DFT results

Formula & Case & Theory & Remark & Result \\
\hline
Co(tmeda)Cl2 adsorbed on Si-terminated CoSi2(111) & tmeda: tetramethylethylenediamine & rev-vdW-DF2 & some starts fell apart, so it may be short-lived & shortest Co-Si distance (adsorbate Co, surface Si) 2.35 angstrom; shortest bond between an Co atom of the adsorbate and an Co atom of the surface 2.45 angstrom; shortest Cl-Si distance (adsorbate Cl, surface Si) 2.25 angstrom; r$_{max}$(C–N), adsorbate-internal bonds 1.50 angstrom; C–C bond length in the adsorbate 1.52 angstrom; intramolecular Co–N bond length of the adsorbed species 2.12 angstrom \\
Co(CH3C(O)CHC(CH2)O)(acac)2 adsorbed on Co/Si-terminated CoSi(100) & acac: acetylacetonate & rev-vdW-DF2 & - & shortest Co-Si distance (adsorbate Co, surface Si) 2.40 angstrom; shortest bond between an Co atom of the adsorbate and an Co atom of the surface 2.76 angstrom; shortest C-Co distance (adsorbate C, surface Co) 2.10 angstrom; shortest O-Si distance (adsorbate O, surface Si) 1.72 angstrom; shortest O-Co distance (adsorbate O, surface Co) 1.98 angstrom; r$_{max}$(C–C), adsorbate-internal bonds 1.50 angstrom \\
Co(CO)3(NO) adsorbed on bare Si(100), with buckled dimers (p(2×2)) & coverage 0.85 per nm², intact & r2SCAN+rVV10 & - & shortest adsorbate–surface Co–Si distance 2.42 angstrom; shortest adsorbate–surface C–Si distance 1.99 angstrom; shortest adsorbate–surface N–Si distance 1.78 angstrom; shortest adsorbate–surface O–Si distance 1.72 angstrom; largest N-O bond length change, adsorbed minus free molecule 0.305 angstrom; largest Co-N bond length change, adsorbed minus free molecule 0.237 angstrom \\
CoCp(CO)2 adsorbed on bare NiSi(010), in the setting Pnma, whose b is the shortest axis & 0.89 intact molecules per nm² & rev-vdW-DF2 & may include a relaxation of the slab itself; partly dissociated, with a bond stretched by over 18%; the thin slab distorts; the surface is metastable, as it has a lower form; a bond of the surface opens & shortest adsorbate–surface Co–Si distance 2.25 angstrom \\